excess fluorine atom in a-Ti35Al15N50, one supercell, saddle-point configuration of the least-barrier path connecting periodic images, distances to Al 1.82 Å and to Ti 2.06, 2.26, 2.30, 2.49, 2.60 Å, classical (no ZPE) by PBEsol on rescaled r²SCAN geometries (remark: not checked against measurements; a most stable site has a host atom moved to another place, and a lower one may have been missed; for H in metallic glasses such barriers are mostly above the measured ones; a learned potential made the glass) -> diffusion activation energy 3.38 eV
an extra N atom in amorphous W64B20N16, in one cell, at the highest saddle of the easiest endless path, with nearby atoms W 1.98, W 2.00, W 2.12 Å away, without zero-point energy by RPBE on rescaled r²SCAN geometries (remark: not checked against measurements; a cell of the glass isn't fully settled; the settled glass's own saddles weren't calculated, which makes the barrier unsure; a most stable site has a host atom moved to another place, and a lower one may have been missed; exchange with the host's own atoms wasn't searched, and may be easier; for H in metallic glasses such barriers are mostly above the measured ones; a learned potential made the glass) -> diffusion activation energy 2.11 eV
an extra O atom in amorphous Ta50N32O18, in one cell, at the highest saddle of the easiest endless path, with nearby atoms Ta 1.94, Ta 2.01, Ta 2.10 Å away, without zero-point energy by RPBE on rescaled r²SCAN geometries (remark: not checked against measurements; a most stable site has a host atom moved to another place, and a lower one may have been missed; exchange with the host's own atoms wasn't searched, and may be easier; for H in metallic glasses such barriers are mostly above the measured ones; a learned potential made the glass) -> diffusion activation energy 2.44 eV
excess carbon atom in a-Ta2N, in one cell, at the highest saddle of the easiest endless path, with nearby atoms Ta 2.01, Ta 2.02, Ta 2.21, Ta 2.25, Ta 2.51 Å away, without zero-point energy by r2SCAN meta-GGA (remark: not checked against measurements; a most stable site has a host atom moved to another place, and a lower one may have been missed; for H in metallic glasses such barriers are mostly above the measured ones; a learned potential made the glass) -> diffusion activation energy 2.75 eV
excess carbon atom in a-TaC, average over simulation cells, zero-point energy not included by RPBE on rescaled r²SCAN geometries (remark: not checked against measurements; the glass itself settled at a site, which makes this unsure; a cell of the glass isn't fully settled; the settled glass's own saddles weren't calculated, which makes the barrier unsure; a most stable site has a host atom moved to another place, and a lower one may have been missed; the chain of hops may not join up in DFT; exchange with the host's own atoms wasn't searched, and may be easier; for H in metallic glasses such barriers are mostly above the measured ones; a learned potential made the glass) -> diffusion activation energy 2.96 eV
excess boron atom in a-Ti60Ni40, average over simulation cells, zero-point energy not included by PBEsol on rescaled r²SCAN geometries (remark: not checked against measurements; a site's energy may be too low, if the glass itself settled; a most stable site has a host atom moved to another place, and a lower one may have been missed; the chain of hops may not join up in DFT; a learned potential made the glass) -> diffusion activation energy 1.76 eV
an extra Cl atom in amorphous Ta75Si25, in one cell, at the highest saddle of the easiest endless path, with nearby atoms Si 2.34, Ta 2.37, Ta 2.38, Ta 2.40, Ta 2.80 Å away, without zero-point energy by PBEsol on rescaled r²SCAN geometries (remark: not checked against measurements; the glass itself settled at a site, which makes this unsure; a most stable site has a host atom moved to another place, and a lower one may have been missed; for H in metallic glasses such barriers are mostly above the measured ones; a learned potential made the glass) -> diffusion activation energy 2.72 eV
excess oxygen atom in a-VN, begun with parallel moments, mean over cells, without zero-point energy by GGA-PBEsol (remark: not checked against measurements; a most stable site has a host atom moved to another place, and a lower one may have been missed; the magnetic state may change with the impurity at a site; the glass itself settled at a site, which makes this unsure; leaves out a cell with no converged saddle; for H in metallic glasses such barriers are mostly above the measured ones; a learned potential made the glass) -> diffusion activation energy 2.77 eV